DFT results

[PBEsol] YSi (Cmcm, orthorhombic), silicon atoms randomly occupying yttrium lattice sites, 12% of Y sites, equivalent to 6.2 per 100 total lattice sites (remark: many defects may have changed form on relaxing): shortest Y–Y distance = 3.39 Å, d_min(Y–Si) = 2.77 Å, shortest Si–Si distance = 2.25 Å